{"formula": "Pd2B", "sg": "Pnnm", "case": "Co as a dilute alloying solute", "xc": "DFT (r2SCAN)", "heat of solution of cobalt on the palladium sublattice [eV]": 0.65, "Pd-site substitutional solution enthalpy of Co at solute saturation [eV]": 1.04, "change in supercell volume on replacing one palladium atom with cobalt [Å³]": -4.2, "Eb(Co_Pd–vacancy) [eV]": -0.04}